Calculated properties

compound & symmetry & case & method & remark & result \\
\hline
MgSe2 & Pnnm, No. 58 & neutral Se-on-Mg antisite defect, supercell of 24 atoms, under selenium-rich conditions & DFT-PBEsol & - & defect formation energy 1.39 eV \\
ordered In2S1.5Se1.5 & Cm, No. 8 & neutral In vacancy (site 1 of 4), 30-site supercell, all Δμ = 0 relative to the elemental phases & DFT-HSE06 & - & defect formation energy 4.00 eV \\
Ag4In4Se3S5 & P1, No. 1 & - & DFT-HSE06 & - & mean Se–neighbor distance (4 nearest neighbors) 2.636 angstrom \\
CaCo2As2 & P4/nmm, No. 129 & (100) face, 4.0-Å-thick slab & optPBE-vdW & - & net spin moment 0.20 Bohr magnetons per atom \\
VCuAl & - & (001) film, about 8 Å thick, with Ag for the outermost Cu & rev-vdW-DF2+SOC & - & computed band-gap energy 0.00 eV \\
Ba2NH & P-3m1, No. 164 & (11-20) face, 9.6-Å-thick slab & DFT (LDA) & doubtful: it includes the strain energy of another functional's geometry & surface energy σ 0.78 J m-2 \\
PtSe4 & - & Sb at the Pt position in a sheet, 1/4 substitution & r²SCAN+rVV10 & - & WF 5.04 eV \\
BaSr2LaRuZnO8 & Amm2, No. 38 & - & DFT-PBEsol & - & electron effective mass 1.74 m0 \\
SnGe11 & Pmm2, No. 25 & neutral Ge self-interstitial, supercell of 24 atoms, under germanium-rich conditions & DFT-r2SCAN & - & defect formation energy 3.87 eV \\
CoSb2F12 & P-1, No. 2 & sheet, 1 layer thick & DFT-HSE06 & - & ionization energy 10.06 eV \\
Sr2Sn & - & (001) film, thickness t ≈ 10 Å & DFT-r2SCAN & - & ionization energy 2.58 eV \\
VW2Ge3Si3 & I4mm, No. 107 & - & DFT-HSE06 & - & computed band-gap energy 0.00 eV \\